Computed values

PBEsol predicts that a perovskite superlattice with SrTiO3 and LaAlO3 layered parallel to the (001) plane (3 and 1 cation planes in turn, stress-free) (remark: not checked against measurements) has an E_form from 0.75 perovskite-type SrTiO3 and 0.25 perovskite-type LaAlO3 of 20.2 meV per formula unit.